DFT (r2SCAN) run on zinc-blende ZnS (F-43m), Ge on Zn's site, net spin 0 μB at charge +2 and 1 μB at charge +1 finished: mass-weighted displacement ΔQ between the charge states (+2/+1) = 2.41 amu^½ Å, largest displacement of an atom between the charge states (+2/+1) = 0.16 Å